Calculated properties

Calculations on the reaction Ru(tmm)(CO)2* + H2 → Ru(tmm)(CO)2(H2) (which leaves the surface) on amorphous Si3N4 with 4.3 NH2 and 4.3 NH per nm², carrying the product of Ru(tmm)(CO)3 → Ru(tmm)(CO)2* + CO (in-plane cell area 1.16 nm², pressure of the gas 10 Pa) with transition-state theory on HSE06-D3(BJ)//r2SCAN+rVV10 (remark: not checked against measurements; a higher saddle may lie on the way; its edge-sharing tetrahedra may be unusually reactive; one patch of a glass that a learned potential made; the slab has a lower form) yield a log10 of the net rate per site in s⁻¹ at 150 °C, ignoring competing reactions of -7.3, a log10 of the net rate per site in s⁻¹ at 250 °C, ignoring competing reactions of -5.0, a log10 of the net rate per site in s⁻¹ at 350 °C, ignoring competing reactions of -3.5 and a log10 of the net rate per site in s⁻¹ at 450 °C, ignoring competing reactions of -2.3.
With HSE06 + one-dimensional multiphonon theory, we obtain for As on Ga's site in wurtzite GaN (P63mc) (net spin 1 μB at charge +1 and 0 μB at charge 0) (remark: one charge is never the lowest (negative U); one vibration describes it poorly; near or past the s-wave limit, so it only shows fast capture; such values missed their lab check badly, and real capture can be far faster) a direct multiphonon-emission cross section for conduction-band electron capture at 300 K, q = +1 of 8.4e-13 cm², a direct multiphonon-emission cross section for conduction-band electron capture at 150 K, q = +1 of 1.7e-12 cm², a direct multiphonon-emission cross section for conduction-band electron capture at 450 K, q = +1 of 5.4e-13 cm², a C_n (300 K, direct multiphonon capture, defect charge q = +1 before capture) of 2.2e-05 cm³/s and an E_σ for electron capture near 300 K, initial charge state q = +1 of -0.03 eV.
Calculations on the unimolecular decomposition of WCl2Br2(g) to WClBr2(g) and Cl(g) with PBE0-D3(BJ)//ωB97X-D3(BJ) (remark: not checked against measurements) yield a 0 K bond dissociation energy of 3.89 eV.
Calculations on interstitial H near the interface of HfO2/SiO2 on Si(110) (2.7 Å into the amorphous SiO2 from interface 3, the second interface of SiO2 with HfO2, bonded to 1 O at charge +1, bonded to 1 Hf at charge -1) with r2SCAN (remark: one site in one model; its depth differs with its charge; the same calculation in HSE06 missed its lab check) yield a defect effective U parameter centered on charge state 0 of -2.20 eV.
Calculations on a 5-atom Ru cluster on TiN(111), with a full layer of O in the places of the next N, and H on one O in three (lowest form found, unreacted with the surface) with r2SCAN+rVV10 (remark: this method missed its lab check; rests on an intact structure that is metastable against reacting with the surface; an idealized termination) yield a binding energy per atom relative to isolated adatoms (positive = bound) of 1.84 eV, a detachment energy of one atom to an isolated adatom of 2.88 eV, a formation energy per atom relative to the bulk metal of 3.12 eV, an average binding energy per atom of the supported cluster, free-atom reference (positive = bound) of 3.55 eV and a fragmentation energy into adsorbed clusters of 3 and 2 atoms of 3.47 eV.
Calculations on an In atom (bonded to 6 O; 4.00 Å from the defect) at an O vacancy (charge 0; the missing O was bonded to 2 In and 2 Zn; nearest metals Zn at 1.6 Å, Zn at 1.8 Å, In at 1.9 Å, In at 2.8 Å and Zn at 2.9 Å) in amorphous indium zinc oxide with an atomic In:Zn ratio of 1:3 with LAK on r2SCAN geometries (remark: such values missed their lab check, which had only other elements; a learned potential made the glass) yield a C_Q(¹¹⁵In) of 244 MHz.
With HSE06, we obtain for hexagonal LiPd (P-6m2) (remark: not checked against measurements) an a-axis ρ₀λ figure of merit in the constant-mean-free-path approximation of 9.49 ×10⁻¹⁶ Ω m², a (ρ₀λ)_c, constant mean free path of 32.6 ×10⁻¹⁶ Ω m² and a (ρ₀λ)_avg, average over transport directions, constant mean free path of 12.4 ×10⁻¹⁶ Ω m².
Calculations on the gas-phase reaction RuCl3 + H2 → RuHCl2 + HCl with PBE0-D3(BJ) yield a magnitude of the imaginary vibrational frequency at the first-order saddle point of 641 1/cm, a R(H-H) at the transition state, bond breaking of 1.944 Å, a d(Ru-Cl) of the breaking bond in the transition state of 2.395 Å, a TS Cl-H bond distance (bond being made) of 1.794 Å and a TS Ru-H bond distance (bond being made) of 1.566 Å.
With HSE06+rVV10 on r2SCAN+rVV10 geometries, we obtain for isolated Au atom on defective free-standing ML 1H-MoS2 (one V_S, upper S sublayer) (remark: not checked against measurements) an activation energy for passing through the sheet from above, starting from the landing site of 5.73 eV and a crossing barrier from the lower face to the upper face, with the landed adatom as initial state of 3.59 eV.
Calculations on polar orthorhombic (Pca21) HfO2 with Sc on 3.12% of the cation sites and F on 1.56% of the anion sites (stress-free, one quasi-random Hf31ScO63F cell, uniform polarization reversal through the tetragonal structure) with LDA (remark: not checked against measurements) yield a switching barrier E_b of 78.7 meV per formula unit, an energy difference between the reversed and initial states at fixed dopant positions of 3.5 meV per formula unit and a half the switched polarization along c of 55.4 μC/cm2.
Calculations on C bound to the Ni vacancy in orthorhombic Ni2Si (Pnma) (minimum-energy V_Ni site, local environment of C: 3 Ni, 3 Si) with PBEsol on rescaled r2SCAN geometries (remark: not checked against measurements) yield an E_b of interstitial C to the vacancy (no ZPE, E_b > 0 for attraction) of 0.44 eV and a C–vacancy binding energy (relative to interstitial C, positive for attraction, with r2SCAN ZPE correction) of 0.46 eV.
Calculations on N on O's site next to a vacancy of O in alpha-Al2O3 (R-3c) (charge +2, spin 1/2, about C1 symmetry, nucleus: O with 4 Al at 1.83 to 2.03 Å, 2.78 Å from the atom with the most spin) with HSE06 yield a site-projected net spin of p character (PAW sphere) of 0.025 electrons.
Calculations on Ir(CH2CHCH2)(CO)3* -> Ir(CH2CCH2)(CO)3* + H* on IrSi(011) with Si termination, in the b < a < c setting with r2SCAN+rVV10//rev-vdW-DF2 (remark: the same calculation in rev-vdW-DF2 missed its lab check) yield a transition-state energy relative to the adsorbed reactant of 1.55 eV and an apparent activation barrier, referenced to the gas-phase reactant of -1.98 eV.
Calculations on a self-supporting film (orientation (110), thickness 0.42 nm) of cubic IrAl (Pm-3m) (number of atomic layers: 2, T: 300 K, transport axis: [1-10]) with r2SCAN (remark: not checked against measurements) yield a ballistic conductance normalised to width of 7.44 G₀/nm, a G_ballistic/A of 1.36 ×10¹⁵ S/m², a ballistic conductance per unit area normalised by its bulk value of 4.45 and a relative conductivity σ/σ_bulk (constant-τ approximation, same τ for both) of 3.53.
With r2SCAN with semicore states, we obtain for a Zn atom (bonded to 5 O at 1.92 to 2.35 Å) in amorphous In-Ga-Zn oxide (In:Ga:Zn = 2:3:1) (defect-free, quenched sample 1) (remark: such values missed their lab check; a learned potential made the glass) a ⁶⁷Zn C_Q of 25.3 MHz.
Calculations on the SiH2Cl adsorbate on the Si termination of CoSi2(111) with an existing CH2CHCH2 adlayer (6.3 CH2CHCH2 nm⁻²) (lateral cell area: 1.12 nm²) with rev-vdW-DF2 (remark: the surface itself rearranges; the layer rearranges into a higher form than its reference, and a lower one may exist; the search may have missed a lower arrangement of the layer) yield a q_ads (Bader) of -0.37 e, a ΔΦ (after minus before adsorption) of 0.14 eV and a maximum harmonic vibrational wavenumber of the adsorbate of 2181 1/cm.
Calculations on the reaction O-H* + HfI4 → O-HfI3* + HI on a-SiO2 (4.1 OH/nm²) (slab cell with a surface area of 1.45 nm²) with rev-vdW-DF2//r2SCAN+rVV10 (remark: r2SCAN+rVV10 missed its lab check on barriers; one patch of a glass that a learned potential made; the adsorbed and transition states count from slightly different forms of the surface; the slab has a lower form) yield a transition-state energy relative to the adsorbed state of 0.51 eV.
With B2GP-PLYP-D3(BJ)//ωB97X-D3(BJ), we obtain for the dissociative attachment process e + SbOF2 → F + SbOF⁻ in the gas phase (remark: not checked against measurements) a reaction threshold energy from thermochemistry at 0 K of 1.23 eV.
Calculations on wz-GaN with a cation-site La concentration of 8.33% ((0001) film under +2% biaxial strain, one quasirandom Ga44La4N48 supercell, lowest of the unconstrained polarization-reversal paths found, 48 f.u. reversed) with r2SCAN+rVV10 (remark: not checked against measurements) yield a switching barrier E_b of 81.8 meV per formula unit.
Calculations on a Zn atom (bonded to 4 O; 3.83 Å from the defect) at an O vacancy (charge 0; the missing O was bonded to 2 Ga and 2 Zn; nearest metals Ga at 1.4 Å, Ga at 1.6 Å, Zn at 2.3 Å, Zn at 2.8 Å and Zn at 2.9 Å) in amorphous gallium zinc oxide with an atomic Ga:Zn ratio of 1:1 with r2SCAN (remark: such values missed their lab check; a learned potential made the glass) yield a ⁶⁷Zn C_Q of -17.2 MHz and an electric-field-gradient (EFG) asymmetry η of 0.63.
Calculations on t-HfO2 (space group P42/nmc) with 75% Zr placed in adjacent cation planes in turn, the planes perpendicular to b of the polar phase (fully relaxed Zr24Hf8O64 supercell) with r2SCAN+rVV10 yield an average Bader charge per Zr atom of 2.70 e, an average Bader charge per Hf atom of 2.74 e and an average Bader charge per O atom of -1.35 e.
Calculations on interstitial copper (Cu_i) diffusion in cubic Sc2O3 (path: the lowest for long-range travel, charge +1) with r2SCAN (remark: a rival form or path lies close; not checked against measurements) yield an activation volume for migration (positive when the barrier increases with pressure) of 0.8 Å³, a minimum ∂E_m/∂ε_biax over orientations, (001) plane, tensile strain positive of -31 meV/%, a rate of change of the diffusion barrier with equibiaxial tensile strain in the (001) plane, highest value over orientations of 13 meV/%, a minimum strain derivative of the migration barrier over orientations, uniaxial stress along [110] (tensile strain positive) of -47 meV/% and a (∂E_m/∂ε)_max over orientations, uniaxial stress along [110], tension positive of 44 meV/%.
Calculations on the removal of one surface atom as HfF4(g) on amorphous HfO2 with 5.0 HF nm⁻² adsorbed on the clean surface (A = 1.20 nm² per surface cell) with HSE06//r2SCAN+rVV10 (remark: not checked against measurements; a rebuilt layer, which a real surface needn't reach; an upper bound; one patch of a glass that a learned potential made) yield a ΔE_rem (minimum over sites found, any ligands supplied by the surface) of 4.52 eV.
With r2SCAN+rVV10, we obtain for SrTiO3 perovskite ((111) film clamped to the lattice of SrNbO3, space group Cc, pseudocubic axes a ≤ b ≤ c) (remark: not checked against measurements) an a-axis length of 3.959 Å, a b of 3.963 Å, a unit-cell edge length c of 3.963 Å, a V/f.u. of 62.11 Å³, an average cation–anion–cation bond angle between linked octahedra of 170.4 deg and a maximum angular distortion of the unit cell from 90° of 1.7 deg.
Calculations on the aqueous species Ga(OH)4⁻ (tetrahedral configuration, multiplicity 1) with ωB97M-V/SMD//B3LYP-D4 with no outer waters yield a HOMO level of -10.338 eV, a lowest unoccupied MO energy (orbital may be spatially diffuse) of 0.586 eV, a ΔG_solv (implicit solvent) of -301.9 kJ/mol and a molecular dipole moment referenced to the center of mass of 0.05 D.
Calculations on an ordered monolayer of the carboxylic acid C12H24O3 (R-COOH → RCOO* + ½ H2, R = 11-hydroxyundecyl) on clean W(110) (coverage 3.54 molecules nm⁻², 1 per surface cell) with rev-vdW-DF2 (remark: this kind of calculation missed its lab check; such changes were mostly too negative; a carboxylate has bent over, and binds through its carbon too) yield a work function shift ΔΦ on coating of -1.73 eV.
With r2SCAN, we obtain for a self-supporting film (orientation (112), thickness 1.09 nm) of tetragonal TaP (I41md) ([11-1] transport at 300 K, 10 atomic planes, top and bottom surfaces differ, upper one terminated by Ta) (remark: not checked against measurements; magnetic here, unlike the bulk, perhaps spuriously; functionals differ widely on its moments) a ballistic conductance normalised to width of 3.19 G₀/nm, a G_ballistic/A of 0.227 ×10¹⁵ S/m², a ballistic conductance per unit area normalised by its bulk value of 7.40, a relative conductivity σ/σ_bulk (constant-τ approximation, same τ for both) of 3.76 and a ratio of majority-spin to total ballistic conductance of 44 %.
With HSE06+D3(BJ), we obtain for an S vacancy near the interface of a-HfO2 on ML WS2 (distance 1.5 Å from interface 2 into the WS2 monolayer, site bonded to 3 W atoms) (remark: one site in one model; shallow levels aren't counted) an energetically favored charge state with E_F at the top of the valence band of monolayer WS2 of 0.00 e and an energetically favored charge state for a Fermi energy at the bottom of the conduction band of single-layer WS2 of -1 e.
With r2SCAN, we obtain for an O atom (bonded to 1 In, 1 Ga and 1 Zn; 2.80 Å from the defect) at an O vacancy holding one H (charge -1; as H on metal; the missing O was bonded to 2 Ga and 1 Zn; nearest metals Zn at 1.4 Å, Ga at 1.4 Å, Ga at 2.0 Å, Zn at 3.4 Å and Zn at 3.7 Å) in a-InGaZnO4 (cooling rate 3 K/ps) (remark: not checked against measurements; a learned potential made the glass; it may ionize in a larger cell; metals trap two of the electrons, and in HSE06 such forms are almost never as stable as charge +1; without the cell's charged background, about 0.2 eV higher per unit of positive charge; with the core hole its sign may differ) a ΔE_B(O 1s, initial state) with respect to the pristine-film O average of -0.29 eV and an O 1s binding energy shift without final-state effects, relative to the same atom in the absence of the defect of -0.23 eV.
With rev-vdW-DF2, we obtain for the reaction C2H6* → 2 CH3* on Ni(111) (remark: not checked against measurements) an energy change of the surface reaction, each species adsorbed on its own of 0.07 eV.
With HSE06-D3(BJ)//r2SCAN+rVV10, we obtain for the reaction NH2* + BuSH → SBu* + NH3 (BuSH = butanethiol) on Si(100)-(2×1), with one NH2 and one H on each dimer, and every NH2 on the same side of the row (1.18 nm² cell) (remark: not checked against measurements) an energy of the adsorbed products relative to the separated reactants of -0.93 eV, a reaction energy from the separated reactants to the separated products of -0.60 eV and a by-product desorption energy of 0.33 eV.
With r2SCAN on r2SCAN+rVV10 geometries, we obtain for the reaction Si-O + NH3 → Si-NH2 + H-O of one molecule with one Si-O bond in organosilicate glass (SiCOH) with one methyl group to each Si (modelled as Si22C22O33H66) (at one 1.63 Å bond picked as typical, with the attacked Si bonded to 3 O and 1 C, and the leaving O to 2 Si at an angle of 148° to the bond) (remark: not checked against measurements; the glass is a bond-switching model) a relative energy ΔE of the reactant complex (free gas + empty glass = 0) of 0.15 eV.